{"compound": "(0 0 1) RaTe surface", "space_group": "Fm-3m, #225", "system": "10.7-Å-thick slab", "method": "SCAN+rVV10", "surface energy [J/m2]": 0.34}
{"compound": "Hf2ZrTi3N6", "space_group": "P3m1", "system": "Ta substituting for Hf (site 2 of 2), 1 in 8", "method": "r2SCAN+D3(BJ)", "substitution energy [eV]": 1.02}
{"compound": "ordered Ba₀.₅Sr₀.₅", "space_group": "P6₃/mmc, #194", "system": "neutral barium vacancy (V_Ba), 36-atom supercell, Ba-rich conditions", "method": "PBEsol", "defect formation energy [eV]": 1.11}
{"compound": "HfRhCoGa", "space_group": "F-43m", "system": "(110) surface, 6.5 Å film", "method": "PBEsol+DMFT", "largest lasting moment of a d shell in the paramagnet [μB]": 0.230, "largest instantaneous moment of a d shell [μB]": 1.448, "mass enhancement of the quasiparticles": 1.216}
{"compound": "TiB₂", "space_group": "P-3m1, #164", "system": "substitutional zirconium on the titanium site (Zr_Ti), 1-in-18 replacement", "method": "HSE06", "substitution energy [eV]": 0.72}
{"compound": "(1 0 0) TiW₃N₄ surface", "space_group": "Imm2, #44", "system": "5.7-Å-thick slab", "method": "r2SCAN", "work function [eV]": 4.54}
{"compound": "TlGaO2", "space_group": "Ima2", "system": "neutral Tl vacancy, 32-atom cell, from the pure elements", "method": "r2SCAN", "defect formation energy [eV]": 1.87}
{"compound": "SrCaPI", "space_group": "R3m", "system": "Y substituting for Ca, 1 in 7", "method": "r2SCAN", "remark": "doubtful", "net spin moment of the cell [μB]": 0.236, "largest spin moment on one atom [μB]": 0.027}
{"compound": "ordered Sn₀.₁₈₇₅Ge₀.₁₈₇₅Si₀.₆₂₅", "space_group": "Cm, #8", "method": "r2SCAN", "calculated gap between filled and empty levels [eV]": 0.198, "calculated widest gap near the Fermi level [eV]": 0.202}
{"compound": "HfPdNiAl", "space_group": "P-6m2", "method": "PBEsol", "density of states within about 0.4 eV of the Fermi level [states/eV per atom]": 0.555}
{"compound": "K₄CdBi₂", "space_group": "R-3m, #166", "system": "neutral cadmium vacancy (V_Cd), 28-site supercell", "method": "r2SCAN+D4", "net spin moment of the cell [μB]": 0.000, "largest spin moment on one atom [μB]": 0.000}
{"compound": "(0 0 1) Mo₂Pd₃ surface", "space_group": "I4/mmm, #139", "system": "9.9-Å-thick slab", "method": "PBEsol+DMFT", "largest lasting moment of a d shell in the paramagnet [μB]": 0.209, "largest instantaneous moment of a d shell [μB]": 1.804, "mass enhancement of the quasiparticles": 1.168}